Computed values

Experimentally, SiO2 (amorphous) has a mean surface energy of 0.259 J/m² (296 K, surface enthalpy, dried precipitated silica gel, heat of solution calorimetry). According to DFT-PBE, the (0 0 1) surface of alpha-cristobalite SiO$_{2}$ (5.2 Å film) (remark: doubtful: it includes the strain energy of another functional's geometry) has a surface energy per unit area of 2.06 J/m^2. According to PET-OMAD-S (machine-learned potential), the (1 0 0) surface of tetragonal CuSnO$_{2}$ [P4/nmm] (7.7 Å film) has a surface energy per unit area of 0.50 J/m^2. According to DFT-PBEsol, the (010) surface of AgBi2S3Br [P21/m] (6.0 Å film) has a surface energy per unit area of 0.51 J/m^2. At the SevenNet-0 (machine-learned potential) level, the (1 0 0) surface of rutile VO$_{2}$ [P4$_{2}$/mnm] (4.6 Å film) shows a surface energy per unit area of 0.65 J/m^2. At the DFT (LDA) level, the (1 1 0) surface of C11b AlCr$_{2}$ [I4/mmm] (6.2 Å film) (remark: doubtful: it includes the strain energy of another functional's geometry) shows a surface energy per unit area of 2.69 J/m^2. According to PET-MAD-S 1.6 (machine-learned potential), the (11$\bar{2}$0) surface of rhombohedral Cd$_{2}$AsCl [R3m] (4.4 Å film) has a surface energy per unit area of 0.20 J/m^2. According to DFT-PBE, the (0 1 0) surface of monoclinic AlIn$_{2}$PAs$_{2}$ [Cm] (4.1 Å film) has a surface energy per unit area of 0.46 J/m^2. According to DFT-PBE, the (0 0 1) surface of rutile RuO$_{2}$ (6.2 Å film) (remark: doubtful: it includes the strain energy of another functional's geometry) has a surface energy per unit area of 1.77 J/m^2. According to DFT-PBE, the (0 0 1) surface of orthorhombic CrTi$_{2}$Si$_{6}$ [C222] (6.4 Å film) (remark: doubtful) has a surface energy per unit area of 1.82 J/m^2. At the DFT (LDA) level, the (11-20) surface of CaPbS2 [R-3m] (8.1 Å film) (remark: doubtful: it includes the strain energy of another functional's geometry) shows a surface energy per unit area of 0.74 J/m^2. At the DFT-PBEsol level, the (11$\bar{2}$0) surface of rhombohedral ScGaN$_{2}$ [R3m] (5.0 Å film) shows a surface energy per unit area of 1.60 J/m^2. At the DFT-PBE level, the (11$\bar{2}$0) surface of trigonal PbSiC$_{2}$ [P3m1] (6.8 Å film) shows a surface energy per unit area of 1.05 J/m^2. According to LAK, the (11$\bar{2}$0) surface of rhombohedral Al$_{2}$InScN$_{4}$ [R$\bar{3}$m] (7.7 Å film) (remark: doubtful: it includes the strain energy of another functional's geometry) has a surface energy per unit area of 2.39 J/m^2. According to DFT (LDA), the (10$\bar{1}$0) surface of hexagonal AlNiZr [P$\bar{6}$2m] (11.9 Å film) (remark: doubtful: it includes the strain energy of another functional's geometry) has a surface energy per unit area of 2.56 J/m^2. In the lab, TiO2 (rutile, P42/mnm) shows a mean surface energy of 2.2 J/m² (anhydrous surface). According to DFT-PBE, the (0 0 1) surface of orthorhombic TiO$_{2}$ [Pnma] (18.0 Å film) (remark: doubtful: it includes the strain energy of another functional's geometry) has a surface energy per unit area of 0.64 J/m^2. According to RPBE+D3, the (11$\bar{2}$0) surface of rhombohedral BeK$_{4}$PAs [R3m] (11.3 Å film) (remark: doubtful: it includes the strain energy of another functional's geometry) has a surface energy per unit area of 0.41 J/m^2.